First-principles data

crystal	space group	method	result
ZrPdZn2	F-43m	r2SCAN meta-GGA	Drude plasma energy ħΩ_p 3.64 eV; √⟨v_F²⟩ 4.62 ×10⁵ m/s; ρ0 × λ 18.7 ×10⁻¹⁶ Ω m²
Y2NiGa3	P3m1	r2SCAN meta-GGA	Drude plasma energy ħΩ_p 3.00 eV; √⟨v_F²⟩ 4.35 ×10⁵ m/s; ρ0 × λ 25.1 ×10⁻¹⁶ Ω m²; smallest principal plasma frequency 2.65 eV; Drude plasma energy (maximum over directions) 3.16 eV; product of bulk resistivity and mean free path (ρ0λ) along the optimal axis 21.7 ×10⁻¹⁶ Ω m²